First-principles data

| formula | space group | system | functional | distance from Co to O (the 3 nearest O) [Å] | stretching force constant between Co and O (the 3 nearest O) [eV/Å²] | distance from Co to O (the 4th nearest O) [Å] | stretching force constant between Co and O (the 4th nearest O) [eV/Å²] | distance from Co to O (the 5th nearest O) [Å] | stretching force constant between Co and O (the 5th nearest O) [eV/Å²] |
|---|---|---|---|---|---|---|---|---|---|
| ZnInGaO4 | R3m | Co on Zn's site, ordered model, neutral, 3 unpaired electrons | DFT (r2SCAN) | 2.00 | 5.3 | 2.00 | 4.6 | 2.38 | -0.6 |